First-principles data

r2SCAN gives MnNiPtZn (I-4m2) a Mn-3d N(E_F) per eV per Mn atom of 0.13, a Ni-3d N(E_F) per eV per Ni atom of 0.17, a Pt-5d N(E_F) per eV per Pt atom of 0.077 and a Zn-3d N(E_F) per eV per Zn atom of 0.005.
r2SCAN predicts that V4CNS2 (P-3m1) has a V-3d N(E_F) per eV per V atom of 1.68, a C-2p N(E_F) per eV per C atom of 0.066, a N-2p N(E_F) per eV per N atom of 0.27 and a S-3p N(E_F) per eV per S atom of 0.17.
r2SCAN gives Rh3Ho7 (P6_3mc) a Ho-5d N(E_F) per eV per Ho atom of 0.63 and a Rh-4d N(E_F) per eV per Rh atom of 0.15.
r2SCAN predicts that OsRuCa2O6 (P2_1/m) has a Ca-3d N(E_F) per eV per Ca atom of 0.011, a Ru-4d N(E_F) per eV per Ru atom of 0.53, an Os-5d N(E_F) per eV per Os atom of 0.26 and an O-2p N(E_F) per eV per O atom of 0.049.
r2SCAN predicts that RuCo2La (R-3m) has a La-5d N(E_F) per eV per La atom of 0.44, a La-4f N(E_F) per eV per La atom of 0.062, a Co-3d N(E_F) per eV per Co atom of 0.93 and a Ru-4d N(E_F) per eV per Ru atom of 0.45.
r2SCAN predicts that SnGaInAu3 (P2_1/m) has a Sn-5p N(E_F) per eV per Sn atom of 0.39.
r2SCAN predicts that Ti2Ag3 (P4/nmm) has a Ti-3d N(E_F) per eV per Ti atom of 0.73 and an Ag-4d N(E_F) per eV per Ag atom of 0.028.
r2SCAN predicts that FeCrB (Fmmm) has a Cr-3d N(E_F) per eV per Cr atom of 0.63, a Fe-3d N(E_F) per eV per Fe atom of 0.58 and a B-2p N(E_F) per eV per B atom of 0.086.